Compound & Space group & Case & Functional & Lattice contribution to the thermal conductivity parallel to a [W/m·K] & Lattice thermal conductivity κl in the b direction [W/m·K] & κL along c [W/m·K] \\
\hline
AlCuSe4Sn & I-4, No. 82 & at 300 K & r2SCAN+rVV10 & 4.6 & 4.6 & 6.0 \\
AlB6BiO18Sr6 & R-3, No. 148 & at 600 K & DFT-r2SCAN & 1.0 & 1.0 & 1.2 \\